formula, space group, case, theory, result
C1 Hf6 N5(010) surface, "Cmmm, orthorhombic", d_slab = 6.8 Å, r2SCAN+rVV10+SOC, computed energy band gap 0.00 eV
CaMg2Al2N4 (calcium magnesium aluminum nitride), "Cm, monoclinic", "neutral Al vacancy defect (site 2 of 2), 27-atom supercell", DFT-PBEsol, net spin magnetic moment per cell 2.993 μ_B; maximum atom-resolved spin moment 0.495 μ_B